{"compound": "palladium dichloride", "space_group": "C2/m", "system": "temperature: 300, bands: hse06, carriers: holes, doping: 19", "method": "phonons at Γ and the response to a field (r2SCAN+rVV10)", "static permittivity, as AMSET was given it": 5.3, "polar phonon's effective energy [meV]": 29}
{"compound": "PdBr2", "space_group": "Pnnm", "system": "temperature: 600, carriers: electrons, doping: 21", "method": "phonons at Γ and the response to a field (r2SCAN+rVV10)", "static permittivity, as AMSET was given it": 10.0, "polar phonon's effective energy [meV]": 15}
{"compound": "Li2MgS2", "space_group": "P-3m1", "system": "temperature: 300, bands: hse06, carriers: holes, doping: 19", "method": "phonons at Γ and the response to a field (r2SCAN)", "static permittivity, as AMSET was given it": 10.7, "polar phonon's effective energy [meV]": 49}
{"compound": "KSbTe2", "space_group": "R-3m", "system": "temperature: 600, carriers: holes, doping: 19", "method": "phonons at Γ and the response to a field (r2SCAN+rVV10)", "static permittivity, as AMSET was given it": 49.2, "polar phonon's effective energy [meV]": 19}
{"compound": "Cu2PdWSe4", "space_group": "P-42m", "system": "temperature: 300, bands: hse06, carriers: electrons, doping: 19", "method": "phonons at Γ and the response to a field (r2SCAN)", "static permittivity, as AMSET was given it": 8.9, "polar phonon's effective energy [meV]": 25}
{"compound": "antiperovskite Sr3SbN", "space_group": "Pm-3m", "system": "temperature: 300, bands: hse06, carriers: holes, doping: 19", "method": "phonons at Γ and the response to a field (r2SCAN+rVV10)", "static permittivity, as AMSET was given it": 27.4, "polar phonon's effective energy [meV]": 31}
{"compound": "Ga2 P4 Zn1", "space_group": "P21", "system": "temperature: 300, bands: hse06, carriers: holes, doping: 19", "method": "phonons at Γ and the response to a field (r2SCAN)", "static permittivity, as AMSET was given it": 11.2, "polar phonon's effective energy [meV]": 38}
{"compound": "Pd3 Rb2 S4", "space_group": "Fddd", "method": "phonons at Γ and the response to a field (r2SCAN)", "static permittivity, as AMSET was given it": 9.5, "polar phonon's effective energy [meV]": 12}
{"compound": "Li6BeO4", "space_group": "Pban", "system": "temperature: 300, bands: hse06, carriers: holes, doping: 19", "method": "phonons at Γ and the response to a field (r2SCAN)", "static permittivity, as AMSET was given it": 11.2, "polar phonon's effective energy [meV]": 66}
{"compound": "zinc-blende beryllium monoxide", "system": "temperature: 300, bands: hse06, carriers: holes, doping: 19", "method": "phonons at Γ and the response to a field (r2SCAN)", "static permittivity, as AMSET was given it": 6.9, "polar phonon's effective energy [meV]": 137}
{"compound": "Pt1 Rb2 Te2", "space_group": "Immm", "system": "temperature: 300, bands: hse06, carriers: holes, doping: 19", "method": "phonons at Γ and the response to a field (r2SCAN+rVV10)", "static permittivity, as AMSET was given it": 8.9, "polar phonon's effective energy [meV]": 12}
{"compound": "Ga1 H1 K1 Sb1", "space_group": "Pmn21", "system": "temperature: 300, bands: hse06, carriers: electrons, doping: 19", "method": "phonons at Γ and the response to a field (r2SCAN)", "static permittivity, as AMSET was given it": 9.4, "polar phonon's effective energy [meV]": 28}
{"compound": "Be2 S3 Zn1", "space_group": "Imm2", "system": "temperature: 300, bands: hse06, carriers: holes, doping: 19", "method": "phonons at Γ and the response to a field (r2SCAN)", "static permittivity, as AMSET was given it": 7.7, "polar phonon's effective energy [meV]": 55}
{"compound": "LuAgSe2", "space_group": "P212121", "system": "temperature: 300, bands: hse06, carriers: electrons, doping: 19", "method": "phonons at Γ and the response to a field (r2SCAN+rVV10)", "static permittivity, as AMSET was given it": 16.2, "polar phonon's effective energy [meV]": 23}
{"compound": "Cd2 Cu1 Lu1 Se4", "space_group": "R3m", "method": "phonons at Γ and the response to a field (r2SCAN+rVV10)", "static permittivity, as AMSET was given it": 12.6, "polar phonon's effective energy [meV]": 23}
{"compound": "As1 H3 La2", "space_group": "P-3m1", "system": "temperature: 300, bands: hse06, carriers: holes, doping: 19", "method": "phonons at Γ and the response to a field (r2SCAN)", "static permittivity, as AMSET was given it": 27.1, "polar phonon's effective energy [meV]": 58}
{"compound": "Cu1 Pd1 Rb1 Te5", "space_group": "P21/m", "system": "temperature: 300, bands: hse06, carriers: electrons, doping: 19", "method": "phonons at Γ and the response to a field (r2SCAN)", "static permittivity, as AMSET was given it": 14.4, "polar phonon's effective energy [meV]": 10}
{"compound": "LiSr2CuN2", "space_group": "C2/m", "system": "temperature: 300, bands: hse06, carriers: holes, doping: 19", "method": "phonons at Γ and the response to a field (r2SCAN+rVV10)", "static permittivity, as AMSET was given it": 14.2, "polar phonon's effective energy [meV]": 35}
{"compound": "Na2AgSb", "space_group": "Cmcm", "method": "phonons at Γ and the response to a field (r2SCAN+rVV10)", "static permittivity, as AMSET was given it": 15.8, "polar phonon's effective energy [meV]": 19}
{"compound": "Cl1 In1 S1", "space_group": "P21/m", "system": "temperature: 300, bands: hse06, carriers: electrons, doping: 19", "method": "phonons at Γ and the response to a field (r2SCAN+rVV10)", "static permittivity, as AMSET was given it": 12.0, "polar phonon's effective energy [meV]": 26}
{"compound": "Be4 Se5 Zn1", "space_group": "I-4m2", "system": "temperature: 300, bands: hse06, carriers: holes, doping: 19", "method": "phonons at Γ and the response to a field (r2SCAN)", "static permittivity, as AMSET was given it": 8.0, "polar phonon's effective energy [meV]": 50}
{"compound": "Cl15 Cs3 Nb2", "space_group": "P-1", "system": "temperature: 300, bands: hse06, carriers: holes, doping: 19", "method": "phonons at Γ and the response to a field (r2SCAN+rVV10)", "static permittivity, as AMSET was given it": 6.9, "polar phonon's effective energy [meV]": 21}
{"compound": "Sr2PtH4", "space_group": "I4/mmm", "system": "temperature: 600, bands: hse06, carriers: electrons, doping: 20", "method": "phonons at Γ and the response to a field (r2SCAN)", "static permittivity, as AMSET was given it": 14.4, "polar phonon's effective energy [meV]": 28}
{"compound": "monoclinic NaSbS2", "space_group": "C2/c", "system": "temperature: 300, bands: hse06, carriers: holes, doping: 19", "method": "phonons at Γ and the response to a field (r2SCAN)", "static permittivity, as AMSET was given it": 24.1, "polar phonon's effective energy [meV]": 29}